DFT results

Task: estimate the mBEEF result for the Sn_As defect (site 1 of 4) in Hf₃Ni₄As₄ (P1, triclinic) (1 in 12).
Answer: density of states within about 0.4 eV of the Fermi level 0.351 states/eV per atom

Q: What does HSEsol give for the neutral V_C defect in Ca₂IrAgC (P4/mmm, tetragonal) (30-atom cell)?
A: The density of states within about 0.4 eV of the Fermi level is 0.314 states/eV per atom.

Q: What does mTASK give for the neutral V_Zr defect in Zr₃RhCu₂Al₃ (P31m, trigonal) (27-atom cell)?
A: The density of states within about 0.4 eV of the Fermi level is 0.601 states/eV per atom.

Q: What does r2SCAN give for the neutral V_Ti defect in TiNb₂Ru₄Al (R3̄m, rhombohedral) (32-atom cell)?
A: The density of states within about 0.4 eV of the Fermi level is 0.184 states/eV per atom.

Task: estimate the r2SCAN result for FeSc₂Si₂ (Immm, orthorhombic).
Answer: density of states within about 0.4 eV of the Fermi level 0.593 states/eV per atom

Q: What does PBEsol give for the neutral V_Ti defect in Zr₃TiN₄ (Cmmm, orthorhombic) (32-atom cell)?
A: The density of states within about 0.4 eV of the Fermi level is 0.311 states/eV per atom.

Task: estimate the AM05 result for NiCu2Al (P4/mmm).
Answer: density of states within about 0.4 eV of the Fermi level 0.414 states/eV per atom

Q: What does r2SCAN give for the Mg_Ti defect in TiV₃ (Fm3̄m, cubic) (1 in 8)?
A: The density of states within about 0.4 eV of the Fermi level is 1.614 states/eV per atom.

Q: What does revTPSS give for YbCu2 (P63/mmc) (remark: doubtful: the average over energy may be far from the value at the Fermi level itself, and can even change the other way)?
A: The density of states within about 0.4 eV of the Fermi level is 0.494 states/eV per atom.

Task: estimate the LDA result for the Al_Ga defect (6-fold site) in BaIr₂Ga₃ (Cmcm, orthorhombic) (1 in 12).
Answer: density of states within about 0.4 eV of the Fermi level 0.433 states/eV per atom

Q: What does r2SCAN+rVV10 give for the neutral V_Pt defect (next to 5 Ni and 7 Pt) in Pt₇Ni₅ (P2/m, monoclinic) (24-atom cell)?
A: The density of states within about 0.4 eV of the Fermi level is 0.976 states/eV per atom, the spin polarisation near the Fermi level is -49.88 %, the net spin moment of the cell is 13.74 μB and the largest spin moment on one atom is 1.054 μB.

Task: estimate the HSE06 result for the Mo_Co defect in HfCoSi (Pnma, orthorhombic) (1 in 8).
Answer: density of states within about 0.4 eV of the Fermi level 0.405 states/eV per atom